Simulation summary

When PbBi2S4 (Imma) is calculated with r²SCAN+rVV10, the hole mass in the heaviest direction is 0.16 mₑ, the holes' distance to the next band at their edge is 0.09 eV, the electrons' least distance to the next band, among the states near their edge is 0.16 eV, the holes' least distance to the next band, among the states near their edge is 0.08 eV and the greatest mass of either carrier in any direction is 0.45 mₑ. When Sn₂CsI₄Br (I4/mcm) is calculated with r²SCAN+rVV10, the hole mass in the heaviest direction is 3.75 mₑ, the holes' distance to the next band at their edge is 0.17 eV, the electrons' least distance to the next band, among the states near their edge is 0.30 eV and the holes' least distance to the next band, among the states near their edge is 0.00 eV. When distorted antiperovskite Ca₃AsN is calculated with DFT (r2SCAN), the hole mass in the heaviest direction is 0.60 mₑ, the holes' distance to the next band at their edge is 0.03 eV, the electrons' least distance to the next band, among the states near their edge is 0.00 eV, the holes' least distance to the next band, among the states near their edge is 0.00 eV, the distance from the electrons' edge to the other spin's is 0.00 eV and the distance from the holes' edge to the other spin's is 0.00 eV. When LiPbO(OH) (P4/nmm) is calculated with DFT (r2SCAN), the hole mass in the heaviest direction is 45.34 mₑ, the holes' distance to the next band at their edge is 0.36 eV, the electrons' least distance to the next band, among the states near their edge is 0.10 eV, the holes' least distance to the next band, among the states near their edge is 0.04 eV and the mean hole mass within the layers in r2SCAN is 0.49 mₑ. When MnBiTe₂I (R3m) is calculated with r²SCAN+rVV10, the hole mass in the heaviest direction is 4.41 mₑ, the holes' distance to the next band at their edge is 0.18 eV, the electrons' least distance to the next band, among the states near their edge is 0.08 eV and the holes' least distance to the next band, among the states near their edge is 0.03 eV. When Bi2WO6 (Fmm2) is calculated with a calculation of effective masses (r²SCAN on HSE06's structure, without spin-orbit coupling), the hole mass in the heaviest direction is 14.6 mₑ, the holes' distance to the next band at their edge is 0.19 eV, the electrons' least distance to the next band, among the states near their edge is 0.61 eV and the holes' least distance to the next band, among the states near their edge is 0.06 eV. We ran r²SCAN+rVV10 on Cs₂TeSe₄ (C2/m) and found that its hole mass in the heaviest direction is 2.33 mₑ, its holes' distance to the next band at their edge is 0.52 eV, its electrons' least distance to the next band, among the states near their edge is 0.82 eV, its holes' least distance to the next band, among the states near their edge is 0.27 eV and its complexity factor of the electrons is 1.3. When SnZnCu₂S₄ (I4̄) is calculated with DFT (r2SCAN), the hole mass in the heaviest direction is 0.897 mₑ, the holes' distance to the next band at their edge is 0.07 eV and the mean mass of the heavier carrier is 0.85 mₑ. We ran DFT (r2SCAN) on β-Ge₃N₄ (P6₃/m) and found that its hole mass in the heaviest direction is 8.36 mₑ, its holes' distance to the next band at their edge is 0.22 eV, its electrons' least distance to the next band, among the states near their edge is 1.30 eV and its holes' least distance to the next band, among the states near their edge is 0.00 eV. We ran r²SCAN+rVV10 on RbAuTe (Pmma) and found that its hole mass in the heaviest direction is 0.76 mₑ, its holes' distance to the next band at their edge is 0.60 eV, its electrons' least distance to the next band, among the states near their edge is 0.99 eV and its holes' least distance to the next band, among the states near their edge is 0.31 eV. When WMoTe3Se (Pm) is calculated with DFT (r2SCAN), the hole mass in the heaviest direction is 14.77 mₑ, the holes' distance to the next band at their edge is 0.54 eV, the electrons' least distance to the next band, among the states near their edge is 0.02 eV, the holes' least distance to the next band, among the states near their edge is 0.26 eV, the mean mass of the heavier carrier in r2SCAN is 1.91 mₑ and the contrast between the electrons' and the holes' directions in r2SCAN is 11.4. When PtGeSe (Pca2₁) is calculated with DFT (r2SCAN), the hole mass in the heaviest direction is 0.60 mₑ, the holes' distance to the next band at their edge is 0.60 eV, the electrons' least distance to the next band, among the states near their edge is 0.27 eV, the holes' least distance to the next band, among the states near their edge is 0.14 eV and the mean mass of the heavier carrier is 0.34 mₑ. When spinel MgLu₂Se₄ is calculated with r²SCAN+rVV10, the hole mass in the heaviest direction is 0.89 mₑ, the holes' distance to the next band at their edge is 0.00 eV, the electrons' least distance to the next band, among the states near their edge is 0.51 eV, the holes' least distance to the next band, among the states near their edge is 0.00 eV and the mean mass of the heavier carrier is 0.89 mₑ. We ran a calculation of effective masses (r²SCAN on HSE06's structure, without spin-orbit coupling) on ordered Ba₀.₅Sr₀.₅O (Pmmn) (remark: or more) and found that its hole mass in the heaviest direction is 50 mₑ. When MgGeO₃ (R32) is calculated with DFT (r2SCAN), the hole mass in the heaviest direction is 4.21 mₑ, the holes' distance to the next band at their edge is 0.37 eV, the electrons' least distance to the next band, among the states near their edge is 3.76 eV, the holes' least distance to the next band, among the states near their edge is 0.00 eV, the distance from the electrons' edge to the other spin's is 0.00 eV and the distance from the holes' edge to the other spin's is 0.00 eV. We ran r²SCAN+rVV10 on CuTeSeCl (P2₁/c) and found that its hole mass in the heaviest direction is 5.63 mₑ, its holes' distance to the next band at their edge is 0.10 eV, its electrons' least distance to the next band, among the states near their edge is 0.00 eV, its holes' least distance to the next band, among the states near their edge is 0.00 eV, its hole mass in the lightest direction within the layers is 1.66 mₑ and its ratio of the heaviest to the lightest hole mass within the layers is 1.1. We ran DFT (r2SCAN) on Cu₃TlO₂ (P3̄m1) and found that its hole mass in the heaviest direction is 4.195 mₑ and its holes' distance to the next band at their edge is 0.00 eV. We ran r²SCAN+rVV10 on Ca₂NBr (R3̄m) and found that its hole mass in the heaviest direction is 22.86 mₑ, its holes' distance to the next band at their edge is 0.08 eV, its electrons' least distance to the next band, among the states near their edge is 1.41 eV, its holes' least distance to the next band, among the states near their edge is 0.00 eV, its mean mass of the heavier carrier is 5.69 mₑ and its ratio of the heavier carrier's mean mass to the lighter one's is 9.76. When RbICl2 (P21/c) is calculated with r²SCAN+rVV10, the hole mass in the heaviest direction is 4.30 mₑ, the holes' distance to the next band at their edge is 0.27 eV, the electrons' least distance to the next band, among the states near their edge is 0.12 eV, the holes' least distance to the next band, among the states near their edge is 0.00 eV, the distance from the electrons' edge to the other spin's is 0.00 eV and the distance from the holes' edge to the other spin's is 0.00 eV. We ran DFT (r2SCAN) on In₂CaP₂ (P3̄m1) and found that its hole mass in the heaviest direction is 1.44 mₑ, its holes' distance to the next band at their edge is 0.34 eV, its electrons' least distance to the next band, among the states near their edge is 1.13 eV, its holes' least distance to the next band, among the states near their edge is 0.25 eV and its mean mass of the heavier carrier is 0.34 mₑ. When NbHTe2 (R3m) is calculated with r²SCAN+rVV10, the hole mass in the heaviest direction is 1.67 mₑ, the holes' distance to the next band at their edge is 1.44 eV, the electrons' least distance to the next band, among the states near their edge is 0.92 eV, the holes' least distance to the next band, among the states near their edge is 0.17 eV, the distance from the electrons' edge to the other spin's is 0.00 eV and the distance from the holes' edge to the other spin's is 0.00 eV. When ScSeI (Pmmn) is calculated with r²SCAN+rVV10, the hole mass in the heaviest direction is 1.591 mₑ, the holes' distance to the next band at their edge is 0.17 eV and the limited density-of-states mass of the electrons is 2.57 mₑ. When Sb₂AsO₈P (P1̄) is calculated with DFT (r2SCAN), the hole mass in the heaviest direction is 3.88 mₑ, the holes' distance to the next band at their edge is 0.02 eV, the electrons' least distance to the next band, among the states near their edge is 0.06 eV, the holes' least distance to the next band, among the states near their edge is 0.00 eV, the distance from the electrons' edge to the other spin's is 0.00 eV and the distance from the holes' edge to the other spin's is 0.00 eV. We ran r²SCAN+rVV10 on TlCs₂SbI₆ (I4/m) and found that its hole mass in the heaviest direction is 0.18 mₑ, its holes' distance to the next band at their edge is 1.50 eV, its electrons' least distance to the next band, among the states near their edge is 0.22 eV, its holes' least distance to the next band, among the states near their edge is 1.39 eV and its mean mass of the heavier carrier is 0.20 mₑ.